Computed values

Q: What does one-shot HSE06 on r2SCAN+rVV10 orbitals and geometries give for an isolated slab with 5 metal-atom layers built from bulk ferroelectric Pca21 HfO<sub>2</sub> in the (111) orientation (polar c axis, coverage of 5 H<sub>2</sub>O per 45 Å² on each face) (remark: not checked against measurements; some molecules are loosely bound and turn easily; sensitive to the arrangement of H; the k-mesh can miss a band edge)?
A: The ionization energy (IE) of the surface toward which the polarization points is 5.19 eV, the ionisation energy I of the surface with negative bound charge is 8.40 eV, the electron affinity E<sub>vac</sub> − E<sub>C</sub> on the side with positive bound polarization charge is 1.01 eV, the χ (P⁻ surface) is 4.22 eV and the computed energy band gap (counting any surface states) is 4.2 eV.

Task: estimate the one-shot HSE06 on r2SCAN+rVV10 orbitals and geometries result for a free-standing (111) slab of nonpolar orthorhombic (Pbcn) Hf<sub>0.5</sub>Zr<sub>0.5</sub>O<sub>2</sub> with 5 cation layers (+3% equibiaxial strain, adsorbate-free, plane-by-plane Hf/Zr alternation, hkl relative to a 4.9 × 5.7 × 5.2 Å cell) (remark: this method missed its lab check; it may have no barrier to the lower form; only metastable; the k-mesh can miss a band edge).
Answer: bulk-based ionization potential (IP) of the positive polar face 8.16 eV and ionization energy (IE) from the bulk VBM at the face with negative polarization charge 8.25 eV

Task: estimate the r2SCAN+rVV10 result for a slab model of the tetragonal ZrO<sub>2</sub> (112) surface (P42/nmc, free-standing, 8 cation layers) (hkl in the 3.6 × 3.6 × 5.2 Å cell setting, NH-for-O substitution at 3 per 37 Å² on each face) (remark: the same calculation in HSE06 missed its lab check; sensitive to the arrangement of H; the k-mesh can miss a band edge).
Answer: ionization energy from the bulk VBM averaged over both surfaces 5.57 eV